Relaxed structures from a DFT study of the reaction IrF6* → IrF5* + F* on Ir(111) precovered with 5.8 CO per nm²

They can include metastable forms and reference structures, such as a clean host or a free molecule. Learned potentials proposed many of the starting structures, and made any amorphous part.

A slab (C6Ir96O6), relaxed in rev-vdW-DF2 with the first 64 atoms held:
108
Lattice="10.9144 0 0 -5.4572 9.4522 0 0 0 27.5" pbc="T T F"
Ir 1.364 0.788 6
Ir 4.093 0.788 6
Ir 6.822 0.788 6
Ir 9.55 0.788 6
Ir 0 3.151 6
Ir 2.729 3.151 6
Ir 5.457 3.151 6
Ir 8.186 3.151 6
Ir -1.364 5.514 6
Ir 1.364 5.514 6
Ir 4.093 5.514 6
Ir 6.822 5.514 6
Ir -2.729 7.877 6
Ir 0 7.877 6
Ir 2.729 7.877 6
Ir 5.457 7.877 6
Ir 0 0 8.228
Ir 2.729 0 8.228
Ir 5.457 0 8.228
Ir 8.186 0 8.228
Ir -1.364 2.363 8.228
Ir 1.364 2.363 8.228
Ir 4.093 2.363 8.228
Ir 6.822 2.363 8.228
Ir -2.729 4.726 8.228
Ir 0 4.726 8.228
Ir 2.729 4.726 8.228
Ir 5.457 4.726 8.228
Ir -4.093 7.089 8.228
Ir -1.364 7.089 8.228
Ir 1.364 7.089 8.228
Ir 4.093 7.089 8.228
Ir 0 1.575 10.456
Ir 2.729 1.575 10.456
Ir 5.457 1.575 10.456
Ir 8.186 1.575 10.456
Ir -1.364 3.938 10.456
Ir 1.364 3.938 10.456
Ir 4.093 3.938 10.456
Ir 6.822 3.938 10.456
Ir -2.729 6.301 10.456
Ir 0 6.301 10.456
Ir 2.729 6.301 10.456
Ir 5.457 6.301 10.456
Ir -4.093 8.665 10.456
Ir -1.364 8.665 10.456
Ir 1.364 8.665 10.456
Ir 4.093 8.665 10.456
Ir 1.364 0.788 12.684
Ir 4.093 0.788 12.684
Ir 6.822 0.788 12.684
Ir 9.55 0.788 12.684
Ir 0 3.151 12.684
Ir 2.729 3.151 12.684
Ir 5.457 3.151 12.684
Ir 8.186 3.151 12.684
Ir -1.364 5.514 12.684
Ir 1.364 5.514 12.684
Ir 4.093 5.514 12.684
Ir 6.822 5.514 12.684
Ir -2.729 7.877 12.684
Ir 0 7.877 12.684
Ir 2.729 7.877 12.684
Ir 5.457 7.877 12.684
Ir 0.016 0.004 14.929
Ir 2.723 0.003 14.93
Ir 1.368 2.347 14.929
Ir 6.824 2.349 14.88
Ir -1.344 2.352 14.896
Ir 4.079 2.351 14.895
Ir -2.715 4.732 14.88
Ir 0.02 4.732 14.901
Ir 2.72 4.732 14.9
Ir 5.45 4.73 14.879
Ir -4.089 7.107 14.895
Ir -1.348 7.099 14.896
Ir 4.083 7.093 14.9
Ir 0 9.433 14.896
Ir 2.733 9.432 14.901
Ir 1.368 7.087 14.962
Ir 5.488 1.597 17.046
Ir 8.174 1.596 17.046
Ir -1.388 3.938 17.046
Ir 4.138 3.929 17.047
Ir -2.732 6.264 17.046
Ir 5.488 6.268 17.047
Ir 1.375 3.937 17.059
Ir 6.832 3.933 17.054
Ir -1.351 8.657 17.062
Ir 4.1 8.655 17.059
Ir -0.032 1.594 17.294
Ir 2.777 1.591 17.286
Ir -0.028 6.273 17.295
Ir 2.787 6.268 17.299
Ir -4.082 8.615 17.287
Ir 1.375 8.703 17.295
C -0.225 1.702 19.128
C 2.976 1.703 19.12
C -0.216 6.16 19.13
C 2.982 6.152 19.132
C -4.076 8.385 19.12
C 1.386 8.924 19.13
O -0.348 1.77 20.276
O 3.102 1.774 20.267
O -0.327 6.092 20.278
O 3.102 6.08 20.279
O -4.071 8.239 20.267
O 1.396 9.056 20.278
